Compound; Symmetry; Case; Method; Substitution energy E_sub [eV]
TiSiC2; P3m1; Nb substituting for Ti (site 2 of 3), 1 in 9; SevenNet-l3i5 (machine-learned potential); 0.5